First-principles data

DFT (r2SCAN) run on P21/c monoclinic phase of HfO2 with Sm dopants at 12.5% of cation sites and charge-neutralizing O vacancies at 3.12% of sites, cell and ions relaxed to zero stress, single Hf28Sm4O62 SQS cell (remark: not checked against measurements) finished: relative energy with respect to the ferroelectric Pca2_1 phase = -29.0 meV per formula unit